First-principles data

RPBE//r²SCAN+rVV10 gives the reaction Fe* + 2 Cl* + CH3CN(g) → Fe vacancy + FeCl2(CH3CN)(g) at a top Fe atom (originally bonded to 5 Cl) on FeCl2(10-14) (1.50 nm² cell) (remark: not checked against measurements; includes a rearrangement of the surface; its electronic state is in doubt; the vacancy's form may be peculiar to r2SCAN+rVV10) an energy change of the overall reaction per etched atom of -0.55 eV. HSE06-D3(BJ)//r²SCAN+rVV10 gives the reaction Sc* + 3 F* + en(g) → Sc vacancy + ScF3(en)(g) (en = ethylenediamine) at a top Sc atom (originally bonded to 5 F) on ScF<sub>3</sub>(100) (5-fold-coordinated site) (lateral cell area of 1.62 nm²) (remark: not checked against measurements; includes a rearrangement of the surface; the vacancy's form may be peculiar to r2SCAN+rVV10) an energy change of the overall reaction per etched atom of 3.71 eV. r²SCAN+rVV10 predicts that the reaction Al* + 3 F* + 2 THF(g) → AlF3(THF)2(g) at the added Al atom (originally bonded to 5 F) on α-AlF<sub>3</sub>(01-12) plus one AlF<sub>3</sub> unit (lateral cell area of 1.92 nm²) (remark: not checked against measurements) has an energy change of the overall reaction per etched atom of 0.88 eV. RPBE//r²SCAN+rVV10 predicts that the reaction Sn* + 4 F* + CF3COOH(g) → Sn vacancy + SnF3(CF3COO)(g) + HF(g) at a top Sn atom (originally bonded to 6 F) on SnF4(001) (1.65 nm² cell) (remark: r2SCAN+rVV10 missed its lab check on which materials etch) has an energy change of the overall reaction per etched atom of 1.58 eV. r²SCAN+rVV10 gives the reaction Zr* + 4 F* + 3 HNMe2(g) → Zr vacancy + ZrF(NMe2)3(g) + 3 HF(g) at a top Zr atom (originally bonded to 6 F; already out on the surface, 6.4 Å from its lattice site) on fluorine-terminated m-ZrO<sub>2</sub>(-111) with a F surface density of 18.0 nm⁻² (reconstructed surface, 1.33 nm² cell) (remark: this method missed its lab check on which materials etch; the last uptake includes an O atom's return to its site; the surface has many rebuilt forms, and lower ones may exist; the surface is metastable, as it has a lower form) an energy change of the overall reaction per etched atom of 6.07 eV. rev-vdW-DF2//r²SCAN+rVV10 predicts that the etch reaction BaF2(s) + 2 CH4(g) → Ba(CH3)2(g) + 2 HF(g) of crystalline BaF<sub>2</sub> [Fm-3m] (remark: only r2SCAN+rVV10 has a lab check's verdict) has an energy change of the overall reaction per etched atom of 9.38 eV. RPBE//r²SCAN+rVV10 predicts that the reaction Co* + 2 HCl(g) + 2 pyridine(g) → Co vacancy holding 2 H + CoCl2(py)2(g) (py = pyridine) at a top Co atom (originally bonded to 5 O) on unpassivated CoO(100) surface (lateral cell area of 1.42 nm²) (remark: not checked against measurements; a structure isn't fully relaxed) has an energy change of the overall reaction per etched atom of -2.40 eV. RPBE//r²SCAN+rVV10 predicts that the reaction La* + 3 Cl* + 3 CH3COOH(g) → La vacancy + La(CH3COO)3(g) + 3 HCl(g) at a top La atom (originally bonded to 8 Cl) on LaCl3(10-10) (1.96 nm² cell) (remark: r2SCAN+rVV10 missed its lab check on which materials etch) has an energy change of the overall reaction per etched atom of 2.12 eV.